* tetragonal SrTiO3(001) with TiO2 termination, initially bare, after exchange of 5.0 O/nm², each for 2 F, in-plane supercell area: 1.21 nm2: r2SCAN+rVV10 (remark: a rebuilt layer, which a real surface needn't reach; the slab may be too thin) shift of the vacuum level from the unmodified surface (against the potential deep in the slab) 0.68 eV
* I-adsorbed Si(100) (θ = 6.8 I/nm², clean starting surface: p(2×2), buckled dimers), in-plane supercell area: 1.18 nm2: r2SCAN+rVV10 (remark: this method missed its lab check on level shifts) shift of the vacuum level from the unmodified surface (against the potential deep in the slab) 0.09 eV